| Compound | Space group | System | Functional | Remark | Result |
|---|---|---|---|---|---|
| P | Cmce | A17 type, a < c < b, [100] tensile loading with all other stress components relaxed | r²SCAN+rVV10 | past the first instability in r2SCAN+rVV10 | gap between the layers (at 22.5% tensile strain) 2.918 Å; gap between the layers (at 25% tensile strain) 2.871 Å; gap between the layers (at 27.5% tensile strain) 2.841 Å; gap between the layers (at 30% tensile strain) 2.806 Å |
| SnO | P4/nmm | litharge structure, in tension along [001], other stresses relaxed | r²SCAN+rVV10 | - | gap between the layers (at 7.5% tensile strain) 2.807 Å; gap between the layers (at 10% tensile strain) 2.919 Å; gap between the layers (at 10.6% tensile strain) 2.947 Å; gap between the layers (at 11.2% tensile strain) 2.976 Å; gap between the layers (at 11.9% tensile strain) 3.004 Å; gap between the layers (at 12.5% tensile strain) 3.032 Å |
| HfS2 | P-3m1 | 1T polytype, in shear on (0001) along [2-1-10], other stresses relaxed | r²SCAN+rVV10 | the indices depend on the axes' setting, which may be turned 180° about c from the usual one | gap between the layers (at 8.4% shear strain) 3.073 Å; gap between the layers (at 9.5% shear strain) 3.084 Å; gap between the layers (at 10.5% shear strain) 3.099 Å; gap between the layers (at 14% shear strain) 3.137 Å |